First-principles data

When Cs₂Ca₂H₂ClF₃ (space group #69) is calculated with HSE06 hybrid DFT, the mean distance from Cl to its 2 nearest neighbours is 2.721 Å.

We ran r2SCAN meta-GGA on Ag₃Br₂Cl₃ (space group #8) and found that its mean distance from Cl to its 2 nearest neighbours is 2.498 Å and its mean distance from Br to its 2 nearest neighbours is 2.615 Å.